Relaxed structures from a DFT study of the reaction Ir(cod)(Cp)* → Ir(cyclo[CCH2CH2CHCHCH2CH2CH])(Cp)* + H* on Ir(111) precovered with 5.6 NH per nm²

They can include metastable forms and reference structures, such as a clean host or a free molecule. Learned potentials proposed many of the starting structures, and made any amorphous part.

A slab (H9Ir150N9), relaxed in rev-vdW-DF2 with the first 100 atoms held:
168
Lattice="13.643 0 0 -6.8215 11.8152 0 0 0 32.5" pbc="T T F"
Ir 1.364 0.788 6
Ir 4.093 0.788 6
Ir 6.821 0.788 6
Ir 9.55 0.788 6
Ir 12.279 0.788 6
Ir 0 3.151 6
Ir 2.729 3.151 6
Ir 5.457 3.151 6
Ir 8.186 3.151 6
Ir 10.914 3.151 6
Ir -1.364 5.514 6
Ir 1.364 5.514 6
Ir 4.093 5.514 6
Ir 6.822 5.514 6
Ir 9.55 5.514 6
Ir -2.729 7.877 6
Ir 0 7.877 6
Ir 2.729 7.877 6
Ir 5.457 7.877 6
Ir 8.186 7.877 6
Ir -4.093 10.24 6
Ir -1.364 10.24 6
Ir 1.364 10.24 6
Ir 4.093 10.24 6
Ir 6.822 10.24 6
Ir 0 0 8.228
Ir 2.729 0 8.228
Ir 5.457 0 8.228
Ir 8.186 0 8.228
Ir 10.914 0 8.228
Ir -1.364 2.363 8.228
Ir 1.364 2.363 8.228
Ir 4.093 2.363 8.228
Ir 6.822 2.363 8.228
Ir 9.55 2.363 8.228
Ir -2.729 4.726 8.228
Ir 0 4.726 8.228
Ir 2.729 4.726 8.228
Ir 5.457 4.726 8.228
Ir 8.186 4.726 8.228
Ir -4.093 7.089 8.228
Ir -1.364 7.089 8.228
Ir 1.364 7.089 8.228
Ir 4.093 7.089 8.228
Ir 6.821 7.089 8.228
Ir -5.457 9.452 8.228
Ir -2.729 9.452 8.228
Ir 0 9.452 8.228
Ir 2.729 9.452 8.228
Ir 5.457 9.452 8.228
Ir 0 1.575 10.456
Ir 2.729 1.575 10.456
Ir 5.457 1.575 10.456
Ir 8.186 1.575 10.456
Ir 10.914 1.575 10.456
Ir -1.364 3.938 10.456
Ir 1.364 3.938 10.456
Ir 4.093 3.938 10.456
Ir 6.822 3.938 10.456
Ir 9.55 3.938 10.456
Ir -2.729 6.301 10.456
Ir 0 6.301 10.456
Ir 2.729 6.301 10.456
Ir 5.457 6.301 10.456
Ir 8.186 6.301 10.456
Ir -4.093 8.665 10.456
Ir -1.364 8.665 10.456
Ir 1.364 8.665 10.456
Ir 4.093 8.665 10.456
Ir 6.821 8.665 10.456
Ir -5.457 11.027 10.456
Ir -2.729 11.027 10.456
Ir 0 11.027 10.456
Ir 2.729 11.027 10.456
Ir 5.457 11.027 10.456
Ir 1.364 0.788 12.684
Ir 4.093 0.788 12.684
Ir 6.821 0.788 12.684
Ir 9.55 0.788 12.684
Ir 12.279 0.788 12.684
Ir 0 3.151 12.684
Ir 2.729 3.151 12.684
Ir 5.457 3.151 12.684
Ir 8.186 3.151 12.684
Ir 10.914 3.151 12.684
Ir -1.364 5.514 12.684
Ir 1.364 5.514 12.684
Ir 4.093 5.514 12.684
Ir 6.822 5.514 12.684
Ir 9.55 5.514 12.684
Ir -2.729 7.877 12.684
Ir 0 7.877 12.684
Ir 2.729 7.877 12.684
Ir 5.457 7.877 12.684
Ir 8.186 7.877 12.684
Ir -4.093 10.24 12.684
Ir -1.364 10.24 12.684
Ir 1.364 10.24 12.684
Ir 4.093 10.24 12.684
Ir 6.822 10.24 12.684
Ir 2.723 0.005 14.907
Ir 10.918 0.009 14.868
Ir 1.363 2.361 14.88
Ir 4.085 2.367 14.884
Ir 6.822 2.362 14.867
Ir 9.563 2.365 14.904
Ir 12.275 2.364 14.895
Ir -2.72 4.734 14.916
Ir -0.002 4.718 14.948
Ir 2.718 4.726 14.929
Ir 5.455 4.729 14.902
Ir 8.19 4.732 14.907
Ir -4.095 7.096 14.924
Ir -1.363 7.088 14.865
Ir 1.352 7.083 14.922
Ir 4.099 7.088 14.89
Ir 6.822 7.093 14.865
Ir -2.706 9.44 14.938
Ir 0.008 9.44 14.892
Ir -5.458 9.457 14.861
Ir 2.729 9.453 14.912
Ir -1.361 11.807 14.884
Ir 1.373 11.802 14.908
Ir 6.817 11.812 14.93
Ir 5.481 9.445 14.964
Ir 6.816 3.893 17.05
Ir 5.494 1.565 17.071
Ir 8.115 1.581 17.063
Ir 4.142 3.961 17.133
Ir 9.488 3.951 17.138
Ir -2.76 6.329 17.131
Ir -0.021 6.296 17.133
Ir 2.741 6.316 17.132
Ir 5.467 6.256 17.13
Ir -4.09 8.688 17.135
Ir 4.088 8.65 17.136
Ir -5.452 11.091 17.136
Ir -2.727 11.087 17.056
Ir 0.003 11.085 17.134
Ir 2.74 11.076 17.112
Ir 5.445 11.053 17.114
Ir 0.036 1.546 17.162
Ir 2.779 1.544 17.167
Ir 10.87 1.564 17.246
Ir 8.229 6.251 17.152
Ir 1.382 8.683 17.244
Ir -1.388 3.949 17.253
Ir 1.399 4.01 17.285
Ir -1.418 8.715 17.278
Ir 6.761 8.701 17.288
N 0.014 3.101 18.429
N 2.847 3.122 18.414
N 10.795 3.193 18.446
N -1.386 7.026 18.425
N 6.836 6.987 18.395
N -5.391 9.539 18.407
N 0.008 9.579 18.438
N 2.784 7.849 18.458
N 4.096 11.738 18.455
H 2.883 3.107 19.437
H 6.845 6.934 19.418
H -1.402 7.003 19.45
H -5.357 9.562 19.43
H -0.002 3.09 19.454
H 10.78 3.192 19.471
H 2.799 7.831 19.482
H 0.005 9.61 19.462
H 4.095 11.706 19.48
